DFT results

HfZrO4 (space group P21), La on Zr's site, an ordered alloy
functional: r²SCAN with HSE06 band edges + a polaron self-interaction correction
remark: such peaks were too low in GaN; this method missed its lab check on levels
peak emission energy Eem for electron capture at charge 0 (if radiative): 3.66 eV

titanium monosilicide (space group Pnma, no. 62), antisite disorder, S_LRO = 0.50, versus 1 for the ordered crystal and 0 for random site occupancy
functional: LDA on PBEsol geometries
remark: run without spin, though such a defect may be magnetic; the lattice partly rebuilt itself on relaxing; a cell changed shape, which a film might not allow
Fermi-level DOS per atom: 0.71 states/(eV atom)
ΔE per atom with respect to the ideal crystal: 0.372 eV per atom

H interstitial at the Σ3 (112)[1-10] symmetric tilt grain boundary of CsCl-type NiAl, boundary loaded with 4.98 solute atoms per nm²
functional: LAK + Landauer transport
remark: the same calculation in r2SCAN missed its lab check on pure metals' clean boundaries
ΔγGB (specific resistance change from the clean GB): 0.057 fΩ m²
specific resistance: 0.363 fΩ m²
mean electron reflection probability: 27.5 %
Landauer conductance per unit cross-sectional area: 0.7579 ×10¹⁵ S/m²

methylated amorphous SiO2 (a model of SiOCH), with 2.8 Si-CH3 and 1.4 OH per nm², tetrakis(dimethylamido)molybdenum adsorbed, 1.45 nm² cell
functional: transition-state theory on HSE06-D3(BJ)//r²SCAN+rVV10
remark: not checked against measurements; one patch of a glass that a learned potential made; the slab may have a lower form
Arrhenius activation energy for molecular desorption (250 °C): 0.94 eV
150 °C rate constant for desorption as the intact molecule, as log10(k/s⁻¹): 7.3
250 °C rate constant for desorption as the intact molecule, as log10(k/s⁻¹): 9.5
350 °C rate constant for desorption as the intact molecule, as log10(k/s⁻¹): 10.9
450 °C rate constant for desorption as the intact molecule, as log10(k/s⁻¹): 11.9

Cu(111) with 1.1 Br per nm² on its terrace, etch step *CuBr + *Br → CuBr2(g) (the Cu is an adatom, and takes Br from the terrace), 0.88 nm² cell
functional: r²SCAN+rVV10
remark: not checked against measurements; a higher saddle may lie on the way
Ea: 0.11 eV
activation energy of the reverse reaction, measured from the adsorbed products: 0.15 eV

IrAl (space group Pm-3m), free-standing 2.33 nm thick (110) film, 11 atomic layers
functional: PBEsol on rescaled r²SCAN geometries
remark: this method missed its lab check on elements' work functions
work function: 5.13 eV

Ti(CH2)Cl3 adspecies on the Al termination of Al3Ti(110)
functional: rev-vdW-DF2
remark: some starts fell apart, so it may be short-lived
Bader net charge Q_ads: -2.48 e
work function shift on adsorption at 1 adsorbate per 1.4 nm²: 0.22 eV
ω_max of the adsorbate (harmonic): 2996 cm^-1

gaseous CoCp2, name: bis(cyclopentadienyl)cobalt
functional: ωB97X-D3(BJ)
remark: a ground state's spin is unsure
zero-point energy: 4.588 eV

interstitial H in amorphous Ga-Zn oxide (Ga:Zn = 1:1), charge -1, as a hydroxyl whose O is bonded to Ga at 1.99 Å, Zn at 1.99 Å, Zn at 2.19 Å, with the next O 1.72 Å from H
functional: r2SCAN
remark: a learned potential made the glass; this method's wavenumbers just missed their lab check
harmonic O–H bond-stretching wavenumber: 3326 cm^-1
d(O–H): 0.984 Å
net atomic charge of H from Bader analysis: 0.61 e

an adlayer of atomic Cl on Si-terminated ZrSi2(021) (axes c < a < b), 0.92 nm² cell
functional: rev-vdW-DF2
remark: the surface itself rearranges; may be far too high, as forms that rebuild the surface were set aside
Φ at 9.8 adsorbates per nm²: 5.30 eV
adsorbate Bader charge, averaged over the adlayer, at 9.8 adsorbates/nm²: -0.70 e
Φ at 10.9 adsorbates per nm²: 4.88 eV
adsorbate Bader charge, averaged over the adlayer, at 10.9 adsorbates/nm²: -0.70 e

interstitial N at the (211) twin boundary in θ-CuAl2, boundary loaded with 2.71 solute atoms per nm²
functional: r²SCAN + Landauer transport
remark: this method missed its lab check on pure metals' clean boundaries; may include another fault beside the boundary; may not be converged
ΔγGB (specific resistance change from the clean GB): 0.117 fΩ m²
specific resistance: 1.03 fΩ m²
mean electron reflection probability: 49.5 %
Landauer conductance per unit cross-sectional area: 0.4801 ×10¹⁵ S/m²

adsorbed [Ir(acac)3] on the (211) surface of iridium, acac: acetylacetonate
functional: optB88-vdW//rev-vdW-DF2
remark: the same calculation in rev-vdW-DF2 missed its lab check on binding energies
harmonic Gibbs free energy of adsorption at 10 Pa and 200 °C: -1.63 eV
harmonic Gibbs free energy of adsorption at 10 Pa and 300 °C: -1.27 eV
harmonic Gibbs free energy of adsorption at 10 Pa and 400 °C: -0.91 eV